First-principles data

DFT (r2SCAN) predicts that orthorhombic Ta$_6$GeBi in Pmma, orthorhombic has a formation energy of 0.03 eV per atom.